Ba2PdSe3 [Immm, no. 71] by HSE06 => density ρ 5.62 g cm⁻³, decomposition energy (negative if stable) 74 meV per atom
SnS2 (tin(IV) sulfide) [Fd-3m, no. 227] by G0W0 with spin-orbit coupling => calculated band gap 2.2 eV [experiment: SnS2 (P-3m1): band gap = 2.1 eV (n-type)]
Ba2AgNb3O10 [I-4m2, no. 119] by r²SCAN => V/N 15 A^3/atom
Th3C4As [I222, no. 23] by r2SCAN+rVV10 => V/N 19 A^3/atom
TiMo3C3 [Pmma], (100) surface by r²SCAN (remark: on (100), nearest to C and Ti) => kinetic barrier to dissociation of surface-bound H2O with the r2SCAN meta-GGA 0.68 eV, r2SCAN transition-state energy for H2O dissociation 0 eV, energy of dissociatively adsorbed H2O with adjacent fragments, using the r²SCAN functional -0.52 eV
MgGaAlO4 [P4_122, no. 91] by the study of doping limits (r2SCAN, against HSE06's band edges) => p-type pinning level E_pin − E_VBM 2.19 eV
Ca8Gd15AuO32 [C2/m, no. 12] by r2SCAN, from the elastic constants => longitudinal sound velocity vl (polycrystalline average) 5.19 km s⁻¹, polycrystalline transverse sound velocity 2.60 km s⁻¹, Debye temperature (TD) derived from the elastic tensor 340 K
CuCrO4 [C2/c], (11-1) surface by r2SCAN+U+rVV10 => surface energy 0.6 J/m2